First-principles data

RuRh8 in I4/mmm
functional: PET-OMAD-S (machine-learned potential)
B0: 280 GPa

Ti5MoCu2 in I4/mmm
functional: EAM (force field)
B0: 118 GPa